A mercury substitutional on gallium (site 2 of 2) in monoclinic gallium(III) selenide (1 of 20 replaced) was studied in PBEsol+D3 (remark: doubtful: it includes the strain energy of another functional's geometry), where its ΔE_sub equals 1.39 eV.
Within HSE06, a gadolinium substitutional on niobium (12-fold site) in Nb5Se4 [I4/m] (1 of 15 replaced) is found to have a ΔE_sub of 1.22 eV.
Within WC, a lanthanum substitutional on yttrium in YAuO [P4/nmm] (1 of 8 replaced) (remark: doubtful: it includes the strain energy of another functional's geometry) is found to have a ΔE_sub of 0.45 eV.
Within PBEsol, a manganese substitutional on magnesium in MgRu2Ge2 [I4/mmm] (1 of 5 replaced) is found to have a ΔE_sub of 1.83 eV.